According to r2SCAN, AlNi3 in P63/mmc has a nickel 3d occupation number per atom of 8.9, an E_F-referenced center of mass of the occupied Ni 3d partial DOS of -1.99 eV, an aluminum 3p occupation number per atom of 2.5 and an E_F-referenced center of mass of the occupied Al 3p partial DOS of -4.12 eV. At the r2SCAN+rVV10 level, PaYCs2S4 in P2/m shows a sulfur 3p occupation number per atom of 4.8 and an E_F-referenced center of mass of the occupied S 3p partial DOS of -4.13 eV. According to r2SCAN, Ga2PtRuLa in P4/nmm has a lanthanum 5d occupation number per atom of 2.0, an E_F-referenced center of mass of the occupied La 5d partial DOS of -2.60 eV, a lanthanum 4f occupation number per atom of 0.2, an E_F-referenced center of mass of the occupied La 4f partial DOS of -1.56 eV, a ruthenium 4d occupation number per atom of 7.5 and an E_F-referenced center of mass of the occupied Ru 4d partial DOS of -1.69 eV. At the r2SCAN level, AlIr5Ta4 in Pmmm shows a tantalum 5d occupation number per atom of 3.9, an E_F-referenced center of mass of the occupied Ta 5d partial DOS of -3.15 eV, an iridium 5d occupation number per atom of 7.9, an E_F-referenced center of mass of the occupied Ir 5d partial DOS of -3.49 eV, an aluminum 3p occupation number per atom of 2.3 and an E_F-referenced center of mass of the occupied Al 3p partial DOS of -4.50 eV. According to r2SCAN, GaPtScSi in C2/m has a scandium 3d occupation number per atom of 1.9, an E_F-referenced center of mass of the occupied Sc 3d partial DOS of -2.76 eV, a platinum 5d occupation number per atom of 8.9, an E_F-referenced center of mass of the occupied Pt 5d partial DOS of -4.84 eV, a gallium 4s occupation number per atom of 1.1 and an E_F-referenced center of mass of the occupied Ga 4s partial DOS of -7.74 eV. According to r2SCAN, AgPdZr4 in Cmmm has a zirconium 4d occupation number per atom of 3.1, an E_F-referenced center of mass of the occupied Zr 4d partial DOS of -1.50 eV, a palladium 4d occupation number per atom of 9.3, an E_F-referenced center of mass of the occupied Pd 4d partial DOS of -3.35 eV, a silver 4d occupation number per atom of 9.7 and an E_F-referenced center of mass of the occupied Ag 4d partial DOS of -5.52 eV. According to r2SCAN+rVV10, C19H15BrN2O in P-1 has a nitrogen 2p occupation number per atom of 3.8, a nitrogen 2p band centre (filled states only, valence band top at zero) of -5.43 eV, a bromine 4p occupation number per atom of 5.0 and a bromine 4p band centre (filled states only, valence band top at zero) of -3.20 eV. At the r2SCAN level, ordered BaMg0.25Zn0.75 in P4/mmm shows a barium 5p occupation number per atom of 6.0, an E_F-referenced center of mass of the occupied Ba 5p partial DOS of -14.15 eV, a zinc 3d occupation number per atom of 10 and an E_F-referenced center of mass of the occupied Zn 3d partial DOS of -7.17 eV. At the r2SCAN level, SnAl5Sr2Ba3 in P-6m2 shows a tin 5p occupation number per atom of 4.2 and an E_F-referenced center of mass of the occupied Sn 5p partial DOS of -0.99 eV. According to r2SCAN, ScCa6S8 in Fm-3m has a scandium 3d occupation number per atom of 1.6, a sulfur 3p occupation number per atom of 5.2 and an E_F-referenced center of mass of the occupied S 3p partial DOS of -1.31 eV. At the r2SCAN level, IrRhNi2Co in P21/m shows a cobalt 3d occupation number per atom of 7.6, an E_F-referenced center of mass of the occupied Co 3d partial DOS of -3.00 eV, a nickel 3d occupation number per atom of 8.8, an E_F-referenced center of mass of the occupied Ni 3d partial DOS of -2.18 eV, a rhodium 4d occupation number per atom of 8.3 and an E_F-referenced center of mass of the occupied Rh 4d partial DOS of -3.12 eV. According to r2SCAN+rVV10, C10H18N8NiO2 in P-1 has a nickel 3d occupation number per atom of 8.5, a nickel 3d band centre (filled states only, valence band top at zero) of -1.50 eV, a carbon 2p occupation number per atom of 2.8, a carbon 2p band centre (filled states only, valence band top at zero) of -5.84 eV, an oxygen 2p occupation number per atom of 4.4 and an oxygen 2p band centre (filled states only, valence band top at zero) of -4.19 eV.